Mn₅Co(010) surface in Cmmm, No. 65 by RPBE => adsorption energy of O by RPBE -1.23 eV, adsorption energy of C by RPBE 0.77 eV, adsorption energy of C less that of O by RPBE 1.99 eV
LaNi₅P₃(130) surface in Cmcm, No. 63 by RPBE => adsorption energy of O by RPBE -0.31 eV, adsorption energy of C by RPBE 2.51 eV, adsorption energy of C less that of O by RPBE 2.82 eV
TiS(101̄1) surface in P6̄m2, No. 187 by RPBE => adsorption energy of O by RPBE -2.41 eV
PbCu3S4 in I-42m, (102) surface, slab: large by RPBE => adsorption energy of O by RPBE 1.67 eV